AM05 run on AlB2-type scandium diboride, at 3 GPa finished: density of states within about 0.2 eV of the Fermi level = 0.311 states/eV per atom, mean Fermi velocity = 6.070 10⁵ m/s
DFT-PBEsol run on AuCuNiSn in Pmm2 finished: density of states within about 0.2 eV of the Fermi level = 0.424 states/eV per atom
DFT (LDA) run on LiZnAuSn in F-43m, at 1.5 GPa finished: density of states within about 0.2 eV of the Fermi level = 0.216 states/eV per atom, mean Fermi velocity = 11.01 10⁵ m/s
DFT-PBE run on TaW2Re in F-43m (remark: doubtful) finished: density of states within about 0.2 eV of the Fermi level = 0.441 states/eV per atom
DFT-PBEsol run on K2OsCl4Br2 in Imm2, at 2 GPa finished: density of states within about 0.2 eV of the Fermi level = 0.487 states/eV per atom, spin polarisation near the Fermi level = -91.09 %, largest spin moment on one atom = 1.384 μB
DFT-PBE run on face-centered cubic palladium finished: density of states within about 0.2 eV of the Fermi level = 2.105 states/eV per atom, mean Fermi velocity = 2.918 10⁵ m/s
DFT-PBEsol run on YPd2Si2 in I4/mmm, on the lattice of YNi2Si2 finished: density of states within about 0.2 eV of the Fermi level = 0.432 states/eV per atom, Drude plasma energy (mean over directions) = 5.809 eV, Drude plasma energy (in the basal plane) = 4.951 eV, Drude plasma energy (along c) = 7.227 eV, resistivity times mean free path, ρλ (mean over directions) = 10.12 10⁻¹⁶ Ω m², resistivity times mean free path, ρλ (in the basal plane) = 12.96 10⁻¹⁶ Ω m²
DFT-r2SCAN run on TiPdSi2 in P21/m, at 9 GPa finished: density of states within about 0.2 eV of the Fermi level = 0.281 states/eV per atom
DFT-PBE run on Co2NiAl in Fm-3m, at 6 GPa finished: density of states within about 0.2 eV of the Fermi level = 0.819 states/eV per atom, mean Fermi velocity = 2.303 10⁵ m/s, spin polarisation near the Fermi level = -45.58 %, largest spin moment on one atom = 0.982 μB
DFT-PBE run on BC8 tin, at 2.5 GPa finished: density of states within about 0.2 eV of the Fermi level = 0.281 states/eV per atom
DFT (LDA) run on Ti3CN2 in P-3m1 finished: density of states within about 0.2 eV of the Fermi level = 0.371 states/eV per atom
DFT-PBE run on IrNi3Si2 in P-3m1 finished: density of states within about 0.2 eV of the Fermi level = 0.410 states/eV per atom